Simulation summary

Within PBEsol on r2SCAN+rVV10 geometries, a substrate-free Hf0.5Zr0.5O2 film 6 cation layers thick, cut parallel to the (110) plane of the tetragonal P42/nmc crystal (indexed on a 3.6 × 3.6 × 5.2 Å cell, Hf and Zr in alternate planes, with 2 HF taken up on each face per 26 Å² cell) (remark: not checked against measurements; the bare film is only metastable; it may have no barrier to the lower form; only metastable) is found to have an energy change from the bare film (per HF taken up, negative if favorable) of -2.322 eV.
Within r2SCAN+rVV10, the reaction ZrCl4 → ZrCl3* + Cl* (dissociative adsorption) on bare anatase TiO2(101) (1.16 nm² cell) (remark: charges from the smooth valence density) is found to have a total Bader charge of the atoms that came from the gas (at the transition state) of 0.05 e and a total Bader charge of the atoms that came from the gas (with the products adsorbed) of 0.11 e.
Within r2SCAN+rVV10, an O atom (in C9H21O3Ti; bonded to C and Ti, and to Hf of the surface; one of 2 alike) of the adsorbed product of the step Ti(OiPr)4 → Ti(OiPr)3* + OiPr* on bare monoclinic HfO2(-111) (coverage 0.76 per nm²) (remark: the product may have lower forms) is found to have a bond length O-C of 1.45 Å, a bond length O-Ti of 1.88 Å, a bond length O-Hf (to the surface) of 2.25 Å and a height above the adsorbate-free surface's top heavy atom of 1.1 Å.
The reaction F(g) → F(surface) on silver (100) surface, bare before adsorption, with 12.0 × 10¹⁴ F atoms/cm² adsorbed (1.33 nm² cell) was studied in r2SCAN+rVV10 (remark: this method missed its lab check; a rebuilt layer, which a real surface needn't reach), where its mean reaction energy (from zero up to this coverage) equals -3.58 eV.
Within r2SCAN ΔSCF on HSE06 geometries, an As atom (bonded to 1 Ga at 2.45 Å, 1 Al at 2.58 Å and 1 In at 2.67 Å; 1.7 Å from the defect's centre; 0.8 Å into the In0.5Ga0.5As from the interface) at an As dangling bond (backed by one Al, one Ga and one In) with added F (charge -2; 0.1 Å into the In0.5Ga0.5As from the interface) in a stack of Al2O3 on As-terminated In0.5Ga0.5As(001) (remark: atoms' shifts narrowly missed their lab check; one small model of the interface; the alloy is an ordered stand-in; the passivant doesn't stay bonded at the defect; the defect has rebonded away from its first site) is found to have a core-level As 3d binding-energy shift (relative to the same atom without the defect) of -1.64 eV.
the gas-phase dissociation CrO2H(NMe2) → Cr(O)H(NMe2) + O was studied in CCSD(T)//ωB97X-D3(BJ) (remark: not checked against measurements; some of this molecule's thresholds have a large triples correction), where its bond dissociation energy at 0 K equals 5.85 eV.
An O atom (bonded to 3 In; 2.56 Å from the defect) at an O vacancy (charge +2; the missing O was bonded to 4 In; nearest metals In at 2.2 Å, In at 2.4 Å, In at 2.7 Å, In at 2.7 Å and In at 3.3 Å) in amorphous In-Ga oxide (In:Ga = 3:1) was studied in r2SCAN meta-GGA (remark: such values missed their lab check; a learned potential made the glass; includes a lasting rearrangement of the glass), where its quadrupole coupling C_Q of ¹⁷O equals 5.23 MHz and its field-gradient asymmetry η equals 0.03.
Within G0W0@ωB97X-D3(BJ)//ωB97X-D3(BJ), gaseous NbCl5(NCMe) (name: (acetonitrile)pentachloroniobium) (remark: not checked against measurements) is found to have a binding energy of occupied level 13 (counted from the highest, with levels of like energy grouped) of 24.1 eV, a binding energy of occupied level 14 (counted from the highest, with levels of like energy grouped) of 24.6 eV, a binding energy of occupied level 15 (counted from the highest, with levels of like energy grouped) of 25.6 eV and a binding energy of occupied level 16 (counted from the highest, with levels of like energy grouped) of 30.4 eV.
A pair made of a carbon substitutional on silicon and a germanium substitutional on silicon in beta-Si3N4 (net spin 0 μB at charge -2 and 1 μB at charge -3, in a metastable form at charge -2) was studied in HSE06 hybrid DFT (remark: one charge is never the lowest (negative U); one vibration describes it poorly; such values missed their lab check), where its Huang Rhys factor (charge -2, from the geometry of charge -3) equals 25, its effective phonon energy (charge -2, along the -2/-3 configuration coordinate) equals 59 meV, its effective phonon energy (charge -3, along the -2/-3 configuration coordinate) equals 53 meV and its emission width at 0 K (hole capture at charge -3) equals 0.41 eV.
HfB2 in P6/mmm (AlB2-type structure, in tension along [2-1-10], other stresses relaxed) was studied in r2SCAN meta-GGA (remark: past the first instability in r2SCAN), where its transverse strain (along [0001], at 12.5% tensile strain) equals -3.0 %, its transverse strain (along [0001], at 15% tensile strain) equals -3.3 %, its transverse strain (along [0001], at 17.5% tensile strain) equals -3.7 %, its transverse strain (along [0001], at 20% tensile strain) equals -4.0 %, its transverse strain (along [0001], at 22.5% tensile strain) equals -4.2 % and its transverse strain (along [0001], at 25% tensile strain) equals -4.5 %.
Within ωB97M-V/C-PCM//B3LYP-D4, the cleavage of the Si-O bond of Si(SiH3)3-OH, a cluster model of silicon, by H₂O in aqueous solution (3 further explicit waters, in pure water, associative path) (remark: this method missed its lab check) is found to have a Gibbs energy barrier at 25 °C (largest rise from the reactants or any minimum reached first) of 107.9 kJ/mol and a log10 of the Eyring rate per bond in s⁻¹ (25 °C, in pure water) of -6.1.
one extra W atom in organosilicate glass (SiCOH) with a 1:1 methyl:Si ratio (charge +1, mean over cells) was studied in r2SCAN meta-GGA (remark: the glass is a bond-switching model; a saddle is unconfirmed), where its Bader charge of W (at the transition state of migration) equals 1.85 e, its net spin moment (at the transition state of migration) equals 1 μB, its distance from W to its nearest atom (at the transition state of migration) equals 1.67 Å and its strain energy of the glass (at the transition state of migration) equals 14.05 eV.
Within r2SCAN meta-GGA, an O atom (of a hydroxyl; neighbours Zn at 2.04 Å (which has 4 O), Zn at 2.05 Å (4 O), In at 2.14 Å (5 O); H at 0.979 Å; 0.98 Å from the defect) at interstitial H (charge +1; as a hydroxyl; nearest metals In at 2.5 Å, Zn at 2.5 Å, Zn at 2.6 Å, Zn at 2.8 Å and Zn at 2.8 Å) in a-In-Zn-O (cation ratio In:Zn = 1:5) (remark: not checked against measurements; a learned potential made the glass; includes a lasting rearrangement of the glass; without the cell's charged background, about 0.2 eV higher per unit of positive charge; with the core hole its sign may differ) is found to have an initial-state O 1s binding-energy shift (relative to its element's mean in the defect-free film) of 1.03 eV and an initial-state O 1s binding-energy shift (relative to the same atom without the defect) of 0.90 eV.
The reaction Ga(Me2amd)3* → Ga vacancy + Ga(Me2amd)3(g) (Me2amd = N,N'-dimethylacetamidinate) at a top Ga atom (originally bonded to 5 F) on GaF3 in amorphous form (1.39 nm² cell) was studied in RPBE//r2SCAN+rVV10 (remark: not checked against measurements; a state may be metastable; crowded by its periodic images; one site of one small amorphous model), where its desorption energy of the etch product equals 1.02 eV.
Within LAK ΔSCF on r2SCAN geometries, a Zn atom (neighbours O at 1.96, 1.97 and 2.01 Å; H at 1.66 Å; nearest metal Zn at 2.75 Å; 1.66 Å from the defect) at an O vacancy holding one H (charge -1; as H on metal; the missing O was bonded to 2 In and 2 Zn; nearest metals Zn at 1.7 Å, Zn at 2.0 Å, In at 2.3 Å, In at 2.4 Å and Ga at 3.5 Å) in amorphous multicomponent oxide with In, Ga and Zn cations in a mole ratio of 5:1:3 (remark: not checked against measurements; a learned potential made the glass; it may ionize in a larger cell; metals trap two of the electrons, and in HSE06 such forms are almost never as stable as charge +1; without the cell's charged background, about 0.2 eV higher per unit of positive charge) is found to have a core-level Zn 2p binding-energy shift (relative to its element's mean in the defect-free film) of 0.66 eV.
Within r2SCAN+rVV10, a Cl atom (in ClF; bonded to F, and to O of the surface) of reacted ClF3 (split into ClF2 (on In and O) and F (on In)) on (111)-oriented bixbyite In2O3 with a bare surface (coverage 0.56 per nm²) (remark: other products may be lower) is found to have a bond length Cl-F of 1.69 Å, a bond length Cl-O (to the surface) of 1.54 Å and a height above the adsorbate-free surface's top heavy atom of 1.8 Å.